DFT results

| compound | space group | theory | energy relative to the Imm2 order with 36% unlike pairs [meV/atom] |
|---|---|---|---|
| W2SeTe3 | #156 | LDA | 3.067 |